{"formula": "Au2BrI", "sg": "P-421m, No. 113", "case": "ε_[110] = -0.5%, uniaxial", "xc": "rVV10", "atomic volume [Å³ per atom]": 30}
{"formula": "CoPdCu2N", "sg": "P4/mmm, No. 123", "case": "-3% biaxial strain parallel to (001)", "xc": "SCAN+rVV10", "atomic volume [Å³ per atom]": 11}
{"formula": "Rb2PdF3Br", "sg": "Amm2, No. 38", "xc": "r2SCAN", "remark": "without LO-TO splitting", "ω_max(Γ) [cm⁻¹]": 506}
{"formula": "D022 Pd3In", "xc": "PBEsol", "calculated band gap E_g [eV]": 0.0}
{"formula": "SrTa2S5O", "sg": "Cm, No. 8", "case": "ε_[001] = +1%, uniaxial", "xc": "r2SCAN", "a [angstrom]": 6.260, "unit cell dimension b [angstrom]": 10.23, "unit cell dimension c [angstrom]": 6.349, "ρ_calc [g/cm³]": 5.132, "mean nearest-neighbour (NN) spacing [angstrom]": 2.285, "shortest S–neighbor distance in the first coordination shell [angstrom]": 2.419}
{"formula": "Hf3TiRh4As4", "sg": "P-43m", "xc": "r²SCAN+rVV10", "hole effective mass (harmonic mean over directions) [m_0]": 0.332, "E_mix (ref. TiRhAs and HfRhAs, both F-43m) [meV atom⁻¹]": 5.784}
{"formula": "thallium cobalt trichloride (TlCoCl3)", "sg": "P63/mmc, No. 194", "case": "-1.6% biaxial strain parallel to (10-10)", "xc": "HSE06", "total magnetic moment per atom [μB/atom]": 0.6}
{"formula": "Mg2Cd2HgSeTe4", "sg": "Cm, No. 8", "xc": "HSE06", "ρ_calc [g/cm³]": 5.298, "mean nearest-neighbour (NN) spacing [angstrom]": 2.733, "a [angstrom]": 23.67, "unit cell dimension b [angstrom]": 4.565, "unit cell dimension c [angstrom]": 6.405, "interaxial angle β in the conventional cell [°]": 105.6}
{"formula": "Sc2YAlO6", "sg": "R-3, No. 148", "xc": "PET-OMAD-S (machine-learned potential)", "elastic stiffness coefficient c44 [GPa]": 62.84, "Hill-averaged Poisson ratio": 0.267, "longitudinal sound speed in the polycrystalline material [km s⁻¹]": 7.849, "S-wave velocity of the polycrystalline material [km s⁻¹]": 4.423, "Debye characteristic temperature from elastic data [K]": 646.0}
{"formula": "AlScGa", "sg": "P63/mmc", "xc": "N12", "atomic volume [Å³ per atom]": 18}
{"formula": "K2YO6Br", "sg": "Fm-3m, No. 225", "xc": "vdW-DF-cx", "remark": "without LO-TO splitting", "ω_max(Γ) [cm⁻¹]": 708}
{"formula": "Sn3SeS5", "sg": "P3m1, No. 156", "case": "+1.5% biaxial strain parallel to (0001)", "xc": "rVV10", "remark": "without LO-TO splitting", "ω_max(Γ) [cm⁻¹]": 312}
{"formula": "ZrVCo", "sg": "Imma, No. 74", "xc": "PBEsol", "bulk modulus B [GPa]": 181}
{"formula": "InZn2", "sg": "C2/m", "xc": "LDA", "remark": "doubtful", "average electron speed at the Fermi level [10⁵ m/s]": 15.10}
{"formula": "SrAgO2", "sg": "P4/mmm, No. 123", "case": "ε_[001] = -0.8%, uniaxial", "xc": "LDA", "remark": "without LO-TO splitting", "ω_max(Γ) [cm⁻¹]": 593}
{"formula": "TaVN2", "sg": "Cmc21", "xc": "PBEsol", "calculated band gap E_g [eV]": 0.0}
{"formula": "marcasite-type ruthenium dinitride", "case": "under an applied pressure of 9 GPa", "xc": "PBEsol", "density of states within about 0.2 eV of the Fermi energy [states/eV per atom]": 0.348}
{"formula": "Be2Mg2Se3Te", "sg": "R3m", "xc": "PBEsol", "ΔH_f [eV atom⁻¹]": -0.8}
{"formula": "Sc2InAl2N5", "sg": "I4mm, No. 107", "xc": "r2SCAN", "atomic volume [Å³ per atom]": 11}
{"formula": "Pd3Sn", "sg": "R-3m, No. 166", "xc": "r2SCAN", "a [angstrom]": 5.656, "unit cell dimension c [angstrom]": 6.939, "ρ_calc [g/cm³]": 11.35, "mean nearest-neighbour (NN) spacing [angstrom]": 2.828, "mean bond length at the Sn site for 12-fold coordination [angstrom]": 2.829}
{"formula": "LaZrAs", "sg": "P4/nmm", "xc": "MS-PBEl", "ΔH_f [eV atom⁻¹]": -1.0}
{"formula": "MgAl2Te4", "sg": "I-4, No. 82", "xc": "HSE06", "remark": "doubtful: it includes the strain energy of another functional's geometry", "ΔH_f [eV atom⁻¹]": -0.7}
{"formula": "Tl4AsBi3", "sg": "P-43m, No. 215", "xc": "SevenNet-0 (machine-learned potential)", "ΔH_f [eV atom⁻¹]": 0.2}
{"formula": "Mg2Cd2ZnSe5", "sg": "Imm2, No. 44", "xc": "r²SCAN+rVV10", "ΔH_f [eV atom⁻¹]": -1.0}
{"formula": "FeIr2Cd3", "sg": "P4/mmm, No. 123", "xc": "BEEF-vdW", "remark": "not the ground state", "calculated band gap E_g [eV]": 0.0}
{"formula": "NbB3", "sg": "R-3m, No. 166", "xc": "HSE06", "bulk modulus B [GPa]": 251}
{"formula": "Sr2ZrPdO6", "sg": "Fm-3m, No. 225", "xc": "HSE06", "G_Hill [GPa]": 99.91, "polycrystalline Young's modulus (Hill) [GPa]": 252.5, "elastic stiffness coefficient c11 [GPa]": 367.3, "elastic stiffness coefficient c12 [GPa]": 83.33, "elastic stiffness coefficient c44 [GPa]": 78.72, "maximum phonon frequency at Γ (simulation cell) [cm⁻¹]": 842.9}
{"formula": "AlInO2Cl2", "sg": "Pmm2", "xc": "vdW-DF3-opt1", "lowest zone-centre optic mode frequency (negative when imaginary) [cm⁻¹]": 69.54}
{"formula": "Ti3NbN2", "sg": "Imm2, No. 44", "xc": "PBEsol", "ΔH_f [eV atom⁻¹]": -1.3}
{"formula": "Cs2RbWBr6", "sg": "Fm-3m, No. 225", "xc": "PBEsol", "remark": "without LO-TO splitting", "ω_max(Γ) [cm⁻¹]": 211}
{"formula": "Mg2LaPd2", "sg": "I4/mmm, No. 139", "xc": "PBEsol", "bulk modulus B [GPa]": 76}
{"formula": "Mg3Zn2Te5", "sg": "I-4m2, No. 119", "case": "ε_[001] = +1.5%, uniaxial", "xc": "HSE06", "calculated band gap E_g [eV]": 2.6}